First-principles data

With HSE, we obtain for GaVO₄ (gallium vanadate) (R-3) a calculated E_g^dir of 4.45 eV and a calculated band-gap energy (incl. SOC) of 4.43 eV.